Calculated properties

At the r2SCAN meta-GGA level, Ir3 Yb5 (P4/ncc) shows a per-atom electron population of the occupied Yb(5d) states of 1.8, a barycentre of the filled part of the Yb 5d band referenced to the Fermi energy of -2.41 eV, a per-atom electron population of the occupied Yb(4f) states of 13.5, a barycentre of the filled part of the Yb 4f band referenced to the Fermi energy of -0.85 eV, a per-atom electron population of the occupied Ir(5d) states of 8.2 and a barycentre of the filled part of the Ir 5d band referenced to the Fermi energy of -2.23 eV.

At the r2SCAN+U level, GdMnSbO6 (P312) shows a per-atom electron population of the occupied Gd(5d) states of 1.0, an occupied Gd 5d band centre relative to the VBM of -2.73 eV, a per-atom electron population of the occupied Gd(4f) states of 7.1, an occupied Gd 4f band centre relative to the VBM of -2.35 eV, a per-atom electron population of the occupied Mn(3d) states of 4.8 and an occupied Mn 3d band centre relative to the VBM of -3.52 eV.

According to r2SCAN+rVV10, C2H8ClN5O (P-1) has a per-atom electron population of the occupied N(2p) states of 3.7, an occupied N 2p band centre relative to the VBM of -5.48 eV, a per-atom electron population of the occupied Cl(3p) states of 5.7 and an occupied Cl 3p band centre relative to the VBM of -1.12 eV.

At the r2SCAN meta-GGA level, Ca3Au2Al3 (Pnma) shows a per-atom electron population of the occupied Au(5d) states of 9.6, a barycentre of the filled part of the Au 5d band referenced to the Fermi energy of -5.43 eV, a per-atom electron population of the occupied Al(3p) states of 2.8 and a barycentre of the filled part of the Al 3p band referenced to the Fermi energy of -2.27 eV.

At the r2SCAN meta-GGA level, Cu1 Hf1 Ni1 Rh1 (Pmmm) shows a per-atom electron population of the occupied Cu(3d) states of 9.7 and a barycentre of the filled part of the Cu 3d band referenced to the Fermi energy of -3.85 eV.

According to r2SCAN meta-GGA, Bi1 In2 O8 Te1 (Cmmm) has a per-atom electron population of the occupied O(2p) states of 4.9 and a barycentre of the filled part of the O 2p band referenced to the Fermi energy of -3.51 eV.

According to r2SCAN+rVV10, Br5 Ge1 In2 Li1 (Cmc21) has a per-atom electron population of the occupied In(5s) states of 1.9, an occupied In 5s band centre relative to the VBM of -2.58 eV, a per-atom electron population of the occupied In(5p) states of 0.9, a per-atom electron population of the occupied Ge(4s) states of 2.0, an occupied Ge 4s band centre relative to the VBM of -6.76 eV and a per-atom electron population of the occupied Ge(4p) states of 1.6.

At the r2SCAN meta-GGA level, Ga1 O6 Sr1 Te1 (P-31c) shows a per-atom electron population of the occupied Te(5p) states of 1.2, a barycentre of the filled part of the Te 5p band referenced to the Fermi energy of -4.74 eV, a per-atom electron population of the occupied O(2p) states of 5.0 and a barycentre of the filled part of the O 2p band referenced to the Fermi energy of -2.01 eV.

At the r2SCAN meta-GGA level, Zr3NbSb (C2/m) shows a per-atom electron population of the occupied Sb(5p) states of 3.6 and a barycentre of the filled part of the Sb 5p band referenced to the Fermi energy of -3.68 eV.

According to r2SCAN+rVV10, Am1 Po6 Tl9 (I4/m) has a per-atom electron population of the occupied Am(6d) states of 1.8, a barycentre of the filled part of the Am 6d band referenced to the Fermi energy of -3.61 eV, a per-atom electron population of the occupied Am(5f) states of 6.6, a barycentre of the filled part of the Am 5f band referenced to the Fermi energy of -0.58 eV, a per-atom electron population of the occupied Tl(6s) states of 1.8 and a barycentre of the filled part of the Tl 6s band referenced to the Fermi energy of -5.15 eV.

According to r2SCAN+rVV10, Ag1 As2 Sr2 (C2/m) has a per-atom electron population of the occupied Ag(4d) states of 9.8, a barycentre of the filled part of the Ag 4d band referenced to the Fermi energy of -5.80 eV, a per-atom electron population of the occupied As(4s) states of 1.7, a barycentre of the filled part of the As 4s band referenced to the Fermi energy of -10.99 eV, a per-atom electron population of the occupied As(4p) states of 4.5 and a barycentre of the filled part of the As 4p band referenced to the Fermi energy of -2.72 eV.

At the r2SCAN meta-GGA level, Ca1 Ge2 Pd1 Pt1 (P4/nmm) shows a per-atom electron population of the occupied Pd(4d) states of 9.3, a barycentre of the filled part of the Pd 4d band referenced to the Fermi energy of -3.54 eV, a per-atom electron population of the occupied Pt(5d) states of 9.0, a barycentre of the filled part of the Pt 5d band referenced to the Fermi energy of -4.12 eV, a per-atom electron population of the occupied Ge(4s) states of 1.5 and a barycentre of the filled part of the Ge 4s band referenced to the Fermi energy of -9.03 eV.

According to r2SCAN+rVV10, F3 Hg1 In3 (P21/m) has a per-atom electron population of the occupied F(2p) states of 5.5 and a barycentre of the filled part of the F 2p band referenced to the Fermi energy of -6.56 eV.

According to r2SCAN meta-GGA, Si2 Th1 (P6/mmm) has a per-atom electron population of the occupied Th(6d) states of 2.8, a barycentre of the filled part of the Th 6d band referenced to the Fermi energy of -3.09 eV, a per-atom electron population of the occupied Th(5f) states of 0.6, a barycentre of the filled part of the Th 5f band referenced to the Fermi energy of -1.42 eV, a per-atom electron population of the occupied Si(3p) states of 2.7 and a barycentre of the filled part of the Si 3p band referenced to the Fermi energy of -4.06 eV.

At the r2SCAN+rVV10 level, La6Rh2IrTe3 (C2/m) shows a per-atom electron population of the occupied Ir(5d) states of 8.1, a barycentre of the filled part of the Ir 5d band referenced to the Fermi energy of -2.56 eV, a per-atom electron population of the occupied Te(5s) states of 1.6, a barycentre of the filled part of the Te 5s band referenced to the Fermi energy of -11.39 eV, a per-atom electron population of the occupied Te(5p) states of 4.4 and a barycentre of the filled part of the Te 5p band referenced to the Fermi energy of -3.08 eV.

According to r2SCAN meta-GGA, As4 Ni2 Pd2 Ti2 Zr1 (Pm) has a per-atom electron population of the occupied Pd(4d) states of 9.2, a barycentre of the filled part of the Pd 4d band referenced to the Fermi energy of -3.81 eV, a per-atom electron population of the occupied As(4s) states of 1.6, a barycentre of the filled part of the As 4s band referenced to the Fermi energy of -12.22 eV, a per-atom electron population of the occupied As(4p) states of 3.8 and a barycentre of the filled part of the As 4p band referenced to the Fermi energy of -4.33 eV.

At the r2SCAN meta-GGA level, Cu2 La1 Pt3 (P6/mmm) shows a per-atom electron population of the occupied La(5d) states of 2.0, a barycentre of the filled part of the La 5d band referenced to the Fermi energy of -3.46 eV, a per-atom electron population of the occupied La(4f) states of 0.2, a barycentre of the filled part of the La 4f band referenced to the Fermi energy of -2.43 eV, a per-atom electron population of the occupied Pt(5d) states of 9.1 and a barycentre of the filled part of the Pt 5d band referenced to the Fermi energy of -3.38 eV.

At the r2SCAN+rVV10 level, Cs2SrUSe4 (P2/m) shows a per-atom electron population of the occupied Cs(5p) states of 6.0, an occupied Cs 5p band centre relative to the VBM of -9.09 eV, a per-atom electron population of the occupied U(6d) states of 2.3, a per-atom electron population of the occupied U(5f) states of 2.9, an occupied U 5f band centre relative to the VBM of -0.84 eV and a per-atom electron population of the occupied Se(4p) states of 4.9.

At the r2SCAN+rVV10 level, Ag1 I3 Pb1 (Cmc21) shows a per-atom electron population of the occupied Ag(4d) states of 9.9, an occupied Ag 4d band centre relative to the VBM of -2.67 eV, a per-atom electron population of the occupied Pb(6s) states of 2.0, an occupied Pb 6s band centre relative to the VBM of -7.12 eV, a per-atom electron population of the occupied Pb(6p) states of 1.6 and a per-atom electron population of the occupied I(5p) states of 5.3.

At the r2SCAN+U level, Ni1 O24 P6 Ti4 (R-3) shows a per-atom electron population of the occupied O(2p) states of 5.0 and an occupied O 2p band centre relative to the VBM of -3.04 eV.

According to r2SCAN meta-GGA, Au1 Co2 La5 (I4/mcm) has a per-atom electron population of the occupied Au(5d) states of 9.6 and a barycentre of the filled part of the Au 5d band referenced to the Fermi energy of -4.77 eV.

At the r2SCAN meta-GGA level, Cr1 Mn1 P2 Sr1 (I-4m2) shows a per-atom electron population of the occupied Cr(3d) states of 5.1, a barycentre of the filled part of the Cr 3d band referenced to the Fermi energy of -2.31 eV, a per-atom electron population of the occupied Mn(3d) states of 5.7, a barycentre of the filled part of the Mn 3d band referenced to the Fermi energy of -3.16 eV, a per-atom electron population of the occupied P(3p) states of 4.3 and a barycentre of the filled part of the P 3p band referenced to the Fermi energy of -3.60 eV.

According to r2SCAN+rVV10, Au1 Cs1 Gd1 Te3 (Cmcm) has a per-atom electron population of the occupied Cs(5p) states of 6.0, a barycentre of the filled part of the Cs 5p band referenced to the Fermi energy of -8.42 eV, a per-atom electron population of the occupied Gd(5d) states of 2.1, a per-atom electron population of the occupied Gd(4f) states of 7.1, a barycentre of the filled part of the Gd 4f band referenced to the Fermi energy of -4.90 eV and a per-atom electron population of the occupied Au(5d) states of 9.7.

At the r2SCAN meta-GGA level, Li4GeS4 (Pnma) shows a per-atom electron population of the occupied Ge(4s) states of 1.2, an occupied Ge 4s band centre relative to the VBM of -9.37 eV, a per-atom electron population of the occupied Ge(4p) states of 2.2, a per-atom electron population of the occupied S(3p) states of 5.0 and an occupied S 3p band centre relative to the VBM of -1.53 eV.

According to r2SCAN meta-GGA, Na2TiV2Se6 (P-1) has a per-atom electron population of the occupied Ti(3d) states of 2.6, an occupied Ti 3d band centre relative to the VBM of -2.98 eV, a per-atom electron population of the occupied V(3d) states of 3.7, an occupied V 3d band centre relative to the VBM of -1.80 eV, a per-atom electron population of the occupied Se(4p) states of 4.7 and an occupied Se 4p band centre relative to the VBM of -3.00 eV.

According to r2SCAN+U, Ni3 O8 Te1 (P2) has a per-atom electron population of the occupied Ni(3d) states of 8.0, a barycentre of the filled part of the Ni 3d band referenced to the Fermi energy of -3.54 eV, a per-atom electron population of the occupied Te(5s) states of 0.7, a barycentre of the filled part of the Te 5s band referenced to the Fermi energy of -10.18 eV, a per-atom electron population of the occupied Te(5p) states of 1.2 and a barycentre of the filled part of the Te 5p band referenced to the Fermi energy of -6.06 eV.

According to r2SCAN meta-GGA, Bi1 Rh1 Y1 (Pnma) has a per-atom electron population of the occupied Bi(6p) states of 3.5 and a barycentre of the filled part of the Bi 6p band referenced to the Fermi energy of -3.48 eV.

At the r2SCAN meta-GGA level, H3 Li1 O6 Se2 (Pc) shows a per-atom electron population of the occupied H(1s) states of 0.4, an occupied H 1s band centre relative to the VBM of -6.92 eV, a per-atom electron population of the occupied Se(4p) states of 2.2, an occupied Se 4p band centre relative to the VBM of -4.71 eV, a per-atom electron population of the occupied O(2p) states of 4.9 and an occupied O 2p band centre relative to the VBM of -2.93 eV.

According to r2SCAN+U, PbNiF6 (R-3) has a per-atom electron population of the occupied F(2p) states of 5.6 and an occupied F 2p band centre relative to the VBM of -2.60 eV.

At the r2SCAN+U level, FrEuMo2O8 (P-3m1) shows a per-atom electron population of the occupied O(2p) states of 4.8 and an occupied O 2p band centre relative to the VBM of -1.92 eV.

At the r2SCAN meta-GGA level, Fe3Zn4 (I4/mmm) shows a per-atom electron population of the occupied Fe(3d) states of 6.8, a barycentre of the filled part of the Fe 3d band referenced to the Fermi energy of -2.76 eV, a per-atom electron population of the occupied Zn(3d) states of 10 and a barycentre of the filled part of the Zn 3d band referenced to the Fermi energy of -7.87 eV.

At the r2SCAN+rVV10 level, Cl8 Cs1 K2 Ru1 (P2/m) shows a per-atom electron population of the occupied Cs(5p) states of 6.0, a barycentre of the filled part of the Cs 5p band referenced to the Fermi energy of -6.98 eV, a per-atom electron population of the occupied K(3p) states of 6.0, a barycentre of the filled part of the K 3p band referenced to the Fermi energy of -12.27 eV, a per-atom electron population of the occupied Ru(4d) states of 6.3 and a barycentre of the filled part of the Ru 4d band referenced to the Fermi energy of -3.44 eV.